Calculated properties

Calculations on Ca2PtO4 (Cmmm) with MACE-MPA-0 (machine-learned potential) (remark: without LO-TO splitting) yield a top zone-centre optical mode of 521 cm^-1.
Calculations on CF3I (No. 64) (at 0.5 GPa) with rVV10 (remark: without LO-TO splitting) yield a top zone-centre optical mode of 1089 cm^-1.
With DFT (PBEsol), we obtain for TiHfCr (Imma) (remark: without LO-TO splitting) a top zone-centre optical mode of 299 cm^-1.
With MACE-MPA-0 (machine-learned potential), we obtain for AgO2Sc (No. 156) (remark: without LO-TO splitting) a top zone-centre optical mode of 545 cm^-1.
Calculations on CaIr3NbTa (No. 139) with PET-OMat-S (machine-learned potential) (remark: without LO-TO splitting) yield a top zone-centre optical mode of 262 cm^-1.
With SevenNet-l3i5 (machine-learned potential), we obtain for AcAs2Li3 (No. 164) (remark: without LO-TO splitting) a top zone-centre optical mode of 316 cm^-1.
Calculations on AlPtRuTi (No. 119) with HSE06 hybrid DFT (remark: without LO-TO splitting) yield a top zone-centre optical mode of 335 cm^-1.
With PET-OMat-S (machine-learned potential), we obtain for AlGaNi12Ta2 (No. 139) (remark: without LO-TO splitting) a top zone-centre optical mode of 328 cm^-1.
Calculations on Mg2LaBiO6 (R3) with DFT (PBEsol) (remark: without LO-TO splitting) yield a top zone-centre optical mode of 574 cm^-1.
Calculations on CaI6K2Pb (No. 225) with MACE-MPA-0 (machine-learned potential) (remark: without LO-TO splitting) yield a top zone-centre optical mode of 158 cm^-1.
Calculations on C3H20Cl2N2O5Pt (No. 2) (at 0.5 GPa) with rVV10 (remark: without LO-TO splitting) yield a top zone-centre optical mode of 3605 cm^-1.
With r2SCAN meta-GGA, we obtain for body-centered tetragonal NbO2 (No. 88) (remark: without LO-TO splitting) a top zone-centre optical mode of 776 cm^-1.
With PET-MAD-S 1.6 (machine-learned potential), we obtain for BaSiH6 (Fm-3m) (remark: without LO-TO splitting) a top zone-centre optical mode of 2107 cm^-1.
With DFT (PBEsol), we obtain for AsCoCu (No. 129) (remark: without LO-TO splitting) a top zone-centre optical mode of 291 cm^-1.
With r²SCAN+D3(BJ), we obtain for Ga3Ge2O14Sr3Ta (No. 150) (remark: without LO-TO splitting) a top zone-centre optical mode of 836 cm^-1.
Calculations on CoNi8 (No. 139) with EAM (force field) (remark: without LO-TO splitting) yield a top zone-centre optical mode of 275 cm^-1.